clean TiN(100) surface, reaction [C2H6N]* + Ru(EtCp)(dmpd) → dmpd* + [C2H6N]Ru(EtCp) (Ru(EtCp)(dmpd) = (2,4-dimethylpentadienyl)(ethylcyclopentadienyl)ruthenium) at a full inhibitor layer of bis(dimethylamino)dimethylsilane (bound by SiMe2(NMe2)2 → SiC4H12N* + C2H6N*; 1.1 per nm²), supercell area 1.78 nm², p_gas = 10 Pa | transition-state theory on r2SCAN+rVV10 (remark: not checked against measurements; a higher saddle may lie on the way; a structure isn't fully relaxed; an upper limit; from a constrained structure, not a true saddle; its electronic state is in doubt; the true top may be higher; with estimated vibrations) | Arrhenius E_a of the reaction from the adsorbed state at 250 °C: 3.68 eV | log10 of the attempt frequency for reaction from the adsorbed state in s⁻¹ at 250 °C: 13.6 | base-10 logarithm of the unimolecular rate constant from the adsorbed state in s⁻¹ at 250 °C: -21.9
amorphous Si3N4 with 4.3×10¹⁴ cm⁻² NH2 and 4.3×10¹⁴ cm⁻² NH, reaction N-H* + HfCl4 → N-HfCl3* + HCl at a full inhibitor layer of pivalic acid (bound by tBuCOOH + NH2* → C5H9O2* + NH3; 3.4 per nm²), less one molecule per cell,, supercell area 1.16 nm², p_gas = 10 Pa | transition-state theory on r2SCAN+rVV10 (remark: not checked against measurements; from a constrained structure, not a true saddle; its edge-sharing tetrahedra may be unusually reactive; one patch of a glass that a learned potential made; the slab has a lower form; the true top may be higher; with estimated vibrations) | Arrhenius E_a of the reaction from the adsorbed state at 250 °C: 1.87 eV | log10 of the attempt frequency for reaction from the adsorbed state in s⁻¹ at 250 °C: 13.1 | base-10 logarithm of the unimolecular rate constant from the adsorbed state in s⁻¹ at 250 °C: -4.9 | log10 of the reactive sticking coefficient at 250 °C: -10.4